DFT results

At the HSE06-D3(BJ)//r2SCAN+rVV10 level, the reaction [C2H3O2]* + Ru(tmm)(CO)3 → [C2H3O2]Ru(tmm)(CO)2* + CO (Ru(tmm)(CO)3 = tricarbonyl(trimethylenemethane)ruthenium) at a full inhibitor layer of acetic acid (bound by AcOH + OH* → C2H3O2* + H2O; 4.1 per nm²) on amorphous TiO2 with 4.1 OH/nm² (1.46 nm² supercell) (remark: not checked against measurements; one patch of a glass that a learned potential made) shows a reaction energy to the adsorbed products, relative to the separated reactants of 0.66 eV and an E(separated products) − E(separated reactants) of 0.93 eV.
At the ωB97X-D3(BJ) level, gaseous Ni(MeCp) (name: (methylcyclopentadienyl)nickel) shows a ZPE of 3.009 eV.